A Zn atom (bonded to 4 O; 3.59 Å from the defect) at an O vacancy (charge +2; the missing O was bonded to 3 Ga; nearest metals Ga at 1.5 Å, Ga at 2.0 Å, Ga at 2.8 Å, Ga at 3.0 Å and Ga at 3.4 Å) in amorphous Ga-Zn oxide (Ga:Zn = 5:1) was studied in r²SCAN (remark: such values missed their lab check; a learned potential made the glass; the sign means little, as η is near 1), where its ⁶⁷Zn quadrupole coupling constant (C_Q) equals 8.8 MHz and its EFG tensor asymmetry equals 0.94.